Computed values

B₂NP (P3m1), (11-20) face, 8.6 Å thick by DFT-r2SCAN (remark: doubtful: it includes the strain energy of another functional's geometry) -> specific surface energy -0.12 J/m^2
Cl₂ILi₃ (I4/mmm), (1 1 0) face, 5.5 Å thick by DFT-PBEsol -> specific surface energy 0.05 J/m^2
rutile ruthenium oxide, (0 0 1) face, 4.6 Å thick by DFT-PBE (remark: doubtful: it includes the strain energy of another functional's geometry) -> specific surface energy 2.02 J/m^2
hexagonal lanthanum(III) oxide (P-3m1), (0001) face, 6.2 Å thick by PBE+D4 (remark: doubtful: it includes the strain energy of another functional's geometry) -> specific surface energy 0.90 J/m^2
hcp Ru (P63/mmc), (10-10) surface, 18.6 Å film by EAM (force field) -> specific surface energy 2.93 J/m^2
Co₂FePd₂ (C2/m), (0 0 1) face, 10.4 Å thick by EAM (force field) -> specific surface energy 1.92 J/m^2
AlN₃Sc₂ (P-3m1), (10-10) face, 13.4 Å thick by DFT-PBE -> specific surface energy 2.93 J/m^2
rock-salt ScN (Fm-3m), (110) surface, 6.4 Å film by DFT-PBEsol (remark: doubtful: it includes the strain energy of another functional's geometry) -> specific surface energy 2.68 J/m^2